DFT results

Calculations on a nanosheet of ordered InBr0.75Cl0.25 with BLYP (remark: doubtful: the cell and its end members may not have kept one structure) yield an energy of mixing from InCl and InBr as such sheets of 3.502 meV/atom.